DFT results

crystal & space group & system & theory & remark & result \\
\hline
a-InGaZnO (In:Ga:Zn = 3:1:1) with one O atom replaced by F & - & mean over sites, Fermi level at the conduction band minimum, against ½F2 and ½O2 & HSE & a learned potential made the glass; not checked against measurements; some sites trap no further electrons & ΔEf (charge +1) -1.31 eV \\
cyclo[C(CH2CH3)(SiI3)CHCHCHCH]/CsCl-type RuSi(110) (Ru/Si termination) & - & - & optB88-vdW//rev-vdW-DF2 & the same calculation in rev-vdW-DF2 missed its lab check on binding energies & ΔG_ads (harmonic approximation, 200 °C, 10 Pa) -0.01 eV; ΔG_ads (harmonic approximation, 300 °C, 10 Pa) 0.28 eV; ΔG_ads (harmonic approximation, 400 °C, 10 Pa) 0.56 eV \\
amorphous indium gallium zinc oxide with an atomic ratio of In:Ga:Zn = 5:1:6 & - & In atom (bonded to 5 O; 3.09 Å from the defect) at interstitial H (charge +1; as a hydroxyl; nearest metals Zn at 2.4 Å, Zn at 2.4 Å, In at 2.5 Å, Zn at 2.8 Å and In at 2.9 Å) & HSE06 on r2SCAN geometries & such values missed their lab check, which had only other elements; a learned potential made the glass; the sign means little, as η is near 1 & ¹¹⁵In nuclear quadrupole coupling constant (C_Q) 147 MHz \\
the gas-phase reaction CHF3 → CHF2 + F & - & - & a collision-limit estimate on CCSD(T)//PBE0-D3(BJ) with Lindemann falloff & not checked against measurements & common logarithm of an upper bound to k in s⁻¹ at 300 °C, N2 bath gas at 100 Pa -32.9 \\
amorphous InGaZnO4 generated with a cooling rate of 270 K/ps & - & In atom (neighbours O at 2.13, 2.13, 2.20 and 2.30 Å; H at 1.72 Å; nearest metal Zn at 3.19 Å; 1.72 Å from the defect) at interstitial H (charge -1; as H on metal; nearest metals In at 1.7 Å, Zn at 3.0 Å, Ga at 3.2 Å, Zn at 3.4 Å and Zn at 3.5 Å) & r²SCAN & such values missed their lab check, which had only other elements; a learned potential made the glass; usually not the lowest form at this charge & ¹¹⁵In nuclear quadrupole coupling constant (C_Q) -353 MHz; η (EFG) 0.83 \\
Ga2O3 with an amorphous structure & - & O atom (bonded to 3 Ga; 2.65 Å from the defect) (the lower in coupling of 2 such) at interstitial H (charge -1; as H on metal; nearest metals Ga at 1.6 Å, Ga at 2.8 Å, Ga at 2.9 Å, Ga at 3.0 Å and Ga at 3.2 Å) & LAK on r2SCAN geometries & such values missed their lab check; a learned potential made the glass; usually not the lowest form at this charge; the sign means little, as η is near 1 & C_Q(¹⁷O) 4.71 MHz \\
diamond-cubic Ge & Fd-3m, cubic & titanium interstitial, net spin 2 μB at charge +2 and 3 μB at charge +1 & r²SCAN & one charge would lose its carrier to a band; such values missed their lab check & energy released on relaxing charge state +2 from the equilibrium geometry of charge state +1 to its own 0.05 eV; dimensionless Huang–Rhys coupling constant S for the defect relaxing in charge state +2 from its charge +1 geometry 3.9; effective phonon energy at charge +2, +2/+1 configuration coordinate 14 meV; energy released on relaxing charge state +1 from the equilibrium geometry of charge state +2 to its own 0.06 eV; dimensionless Huang–Rhys coupling constant S for the defect relaxing in charge state +1 from its charge +2 geometry 3.9; effective phonon energy at charge +1, +2/+1 configuration coordinate 14 meV \\
PtSi & Pnma & Al on Si's site & r²SCAN & not checked against measurements; the crystal distorts easily, so it may depend on the cell & formation energy above that of the most favorable Al site, at the Pt-rich extreme where the formation energy of a native defect falls to zero 0.00 eV; formation energy above that of the most favorable Al site, at the Si-rich extreme where the formation energy of a native defect falls to zero 0.00 eV; formation energy above that of the most favorable Al site, for chemical potentials at the middle of their allowed range 0.00 eV \\
reactant complex of the gas-phase protolysis MoO2Br2 + (CH3)3CNH2 → MoO2((CH3)3CNH)Br + HBr & - & singlet & PBE0-D3(BJ)//ωB97X-D3(BJ) & not checked against measurements & enthalpy relative to the separated reactants at 298 K -81.2 kJ mol⁻¹ \\
dissociative electron capture by gaseous GaClI2 to give GaI2⁻ and atomic chlorine & - & - & r2SCAN-D4//ωB97X-D3(BJ) & not checked against measurements & thermochemical threshold Eth(0 K) 0.90 eV \\
hydroxylated m-ZrO2(-111), OH_br density = 4.5 nm⁻² (br = bridging) & - & reaction O-H* + SiH(NMe2)3 → O-SiH(NMe2)2* + HNMe2 (first ligand exchange), 1.33 nm² cell & transition-state theory on HSE06-D3(BJ)//r2SCAN+rVV10 & r2SCAN+rVV10 missed its lab check on barriers; a more strongly bound state lies off this path & log₁₀ of the first-order rate constant for reaction from the adsorbed state, in s⁻¹, at 100 °C 4.8; log₁₀ of the first-order rate constant for reaction from the adsorbed state, in s⁻¹, at 200 °C 6.4; log₁₀ of the first-order rate constant for reaction from the adsorbed state, in s⁻¹, at 300 °C 7.5; log₁₀ of the first-order rate constant for reaction from the adsorbed state, in s⁻¹, at 400 °C 8.2 \\
alpha-Al2O3 & R-3c & Zn on Al's site, in its lowest form at each charge & r²SCAN & not checked against measurements & ΔV_rel (q = +1, EF = EV) 4.3 Å³; Ω_rel for q = +1 with EF at the conduction-band minimum 12.2 Å³ \\
gaseous ZnCl2(OMe2) & - & - & PBE0-D3(BJ) & - & distance from the central Zn to the ligand Cl atom 2.115 angstrom; distance from the central Zn to the ligand O atom 2.093 angstrom; IAO partial charge of the central Zn atom 1.38 e; atoms-in-molecules (AIM) charge of the central Zn atom 1.17 e \\
an isolated pair of neutral Si and Pd atoms & - & lowest electronic state found, relative to the separate atoms & scalar-relativistic CCSD(T) & not checked against measurements & potential energy of interaction with the atoms 0.2 Å apart 11499.6 eV; potential energy of interaction with the atoms 0.25 Å apart 7053.1 eV; potential energy of interaction with the atoms 0.3 Å apart 4650.9 eV; potential energy of interaction with the atoms 0.35 Å apart 3243.7 eV; potential energy of interaction with the atoms 0.4 Å apart 2298.6 eV; potential energy of interaction with the atoms 0.45 Å apart 1643.6 eV \\
amorphous HfO2 with an unpassivated surface & - & ligand transfer O* + NbF5 → O-NbF4* + F*, which hands F to a top Hf atom (originally bonded to 5 O), 1.19 nm² cell & ωB97M-V//r2SCAN+rVV10 & not checked against measurements; a higher saddle may lie on the way; one patch of a glass that a learned potential made & energy of the transition state relative to the isolated reactants -3.45 eV; reverse activation energy 0.12 eV \\
orthorhombic strontium palladium boride (SrPd4B) & Pnma, orthorhombic & r2SCAN structure, axes b < a < c & HSE & - & ρ₀λ product along a (constant mean free path approximation) 15.7 ×10⁻¹⁶ Ω m²; ρλ along the b axis at constant λ 27.6 ×10⁻¹⁶ Ω m²; product of bulk resistivity and electron mean free path for current along c, with constant mean free path 43.8 ×10⁻¹⁶ Ω m²; ρ×λ figure of merit (constant mean free path, from the isotropic average of the conductivity tensor) 24.4 ×10⁻¹⁶ Ω m² \\